Calculated properties

Task: estimate the DFT (PBEsol) result for ZnLiNaSe2 in C2/m, #12.
Answer: electron effective mass 0.18 mₑ

Task: estimate the DFT (r2SCAN) result for tetragonal CsRbOsO<sub>4</sub> in I-4, No. 82.
Answer: electron effective mass 3.40 mₑ

Q: What does r2SCAN+D4 give for an isolated sheet of orthorhombic BiSbSe<sub>3</sub> in Pmn2<sub>1</sub>, No. 31 (2-layer slab)?
A: The electron effective mass is 0.19 mₑ.

Task: estimate the MGGAC result for monoclinic SrGeV<sub>2</sub>O<sub>8</sub> in C2/m, No. 12 (remark: doubtful).
Answer: electron effective mass 3.30 mₑ

Task: estimate the r2SCAN+SOC result for monoclinic CsAuClF<sub>2</sub> in C2/m, No. 12 (remark: doubtful).
Answer: electron effective mass 6.55 mₑ

Q: What does SOGGA give for PbMn2Cl6 in P-31m?
A: The electron effective mass is 1.37 mₑ.

Task: estimate the HISS result for orthorhombic BaSrCa<sub>2</sub>Zn<sub>2</sub>N<sub>4</sub> in Amm2, No. 38.
Answer: electron effective mass 0.39 mₑ

Q: What does r2SCAN+D3(BJ) give for a sheet of WMoSSe3 in Pm (1 layer)?
A: The electron effective mass is 0.43 mₑ.

Task: estimate the DFT (r2SCAN) result for Zn3SSeTe in Imm2, #44.
Answer: electron effective mass 0.14 mₑ

Q: What does rev-vdW-DF2 give for monoclinic Se<sub>4</sub>TeO in C2, No. 5?
A: The electron effective mass is 0.61 mₑ.

Task: estimate the HSE06+D3(BJ) result for In4SeS7 in Cm.
Answer: electron effective mass 0.24 mₑ

Q: What does HISS+SOC give for InGa4AlSb6 in Cm?
A: The electron effective mass is 0.15 mₑ.

Task: estimate the hybrid DFT (HSE06) result for monoclinic Cu<sub>2</sub>GeSeS<sub>2</sub> in Cc, No. 9.
Answer: electron effective mass 0.16 mₑ

Task: estimate the mBJ result for Sc2SiO5 in I41/amd.
Answer: electron effective mass 0.97 mₑ

Task: estimate the r2SCAN+D3(BJ)-ATM result for orthorhombic Na<sub>2</sub>PtS<sub>2</sub> in Immm, No. 71 (remark: doubtful).
Answer: electron effective mass 0.42 mₑ

Q: What does DFT (LDA) give for orthorhombic BaSnO<sub>2</sub> in Pmmn, No. 59 (remark: doubtful)?
A: The electron effective mass is 1.01 mₑ.

Q: What does DFT (r2SCAN) give for orthorhombic SrYAgSSe<sub>2</sub> in Cmcm, No. 63?
A: The electron effective mass is 0.63 mₑ.

Q: What does DFT (LDA) give for trigonal RbKZn<sub>2</sub>P<sub>2</sub> in P-3m1, No. 164?
A: The electron effective mass is 0.12 mₑ.

Task: estimate the HISS result for monoclinic Mg<sub>2</sub>Cd<sub>2</sub>HgS<sub>5</sub> in Cm, No. 8.
Answer: electron effective mass 0.23 mₑ

Q: What does HSE12+SOC give for orthorhombic YTaN<sub>2</sub>O in Pmc2<sub>1</sub>, No. 26 (remark: doubtful)?
A: The electron effective mass is 1.02 mₑ.

Q: What does r2SCAN+D4+SOC give for NaCl-type BaPo?
A: The electron effective mass is 0.35 mₑ.

Q: What does DFT (r2SCAN) give for cubic LiTaRuSi in F-43m, No. 216?
A: The electron effective mass is 0.35 mₑ.

Task: estimate the DFT (PBEsol) result for In2Al3P2As3 in C2.
Answer: electron effective mass 0.10 mₑ

Q: What does DFT (r2SCAN) give for orthorhombic Sr<sub>2</sub>TaNO<sub>3</sub> in Cmcm, No. 63 (remark: doubtful)?
A: The electron effective mass is 0.30 mₑ.

Task: estimate the r2SCAN+SOC result for rhombohedral K<sub>4</sub>CdBi<sub>2</sub> in R-3m, No. 166.
Answer: electron effective mass 0.19 mₑ

Q: What does DFT (PBEsol) give for rhombohedral NaLiWO<sub>4</sub> in R3, No. 146 (remark: doubtful: the cell isn't fully relaxed)?
A: The electron effective mass is 0.73 mₑ.

Q: What does HISS give for orthorhombic In<sub>2</sub>S<sub>3</sub> in Pbam, No. 55?
A: The electron effective mass is 0.21 mₑ.

Task: estimate the DFT (PBEsol) result for K2O6IBr in R3m.
Answer: electron effective mass 0.51 mₑ

Task: estimate the mBEEF result for Ba2BiNbO6 in C2/m (remark: doubtful).
Answer: electron effective mass 0.50 mₑ

Q: What does DFT (PBEsol) give for triclinic SrBi<sub>2</sub>HfSO<sub>5</sub> in P1, No. 1?
A: The electron effective mass is 0.76 mₑ.

Q: What does BEEF-vdW give for an isolated sheet of tetragonal H<sub>4</sub>NI in P4/nmm, No. 129 (1 layer thick)?
A: The electron effective mass is 0.52 mₑ.

Task: estimate the mBEEF result for monoclinic Ga<sub>3</sub>AlBAs<sub>5</sub> in Cm, No. 8.
Answer: electron effective mass 0.31 mₑ